Calculated properties

Q: What does DFT-PBEsol give for a (110) slab of ordered AgCl0.5Br0.5 in I-42d (4.2 Å thick film)?
A: The electron affinity is 3.83 eV.

Q: What does DFT-r2SCAN give for the (11-20) surface of BaVRuO6 in P312 (10.2 Å film) (remark: not the ground state)?
A: The electron affinity is 4.78 eV.

Q: What does HSEsol give for a (110) slab of NaCaCoH6 in F-43m (9.8 Å thick film)?
A: The electron affinity is 2.26 eV.

Task: estimate the r2SCAN+D3(BJ)-ATM result for a (11-20) slab of K4BeP2 in R-3m (8.3 Å thick film).
Answer: electron affinity 2.11 eV